{"compound": "Pb₆Te₃SeS₂", "space_group": "Pmmm", "method": "LDA", "remark": "doubtful: the cell and its end members may not have kept one structure", "energy of mixing ΔE_mix (reference states: Pb₂TeSe and Pb₂TeS, both in space group Pmmm) [meV per atom]": 6.975}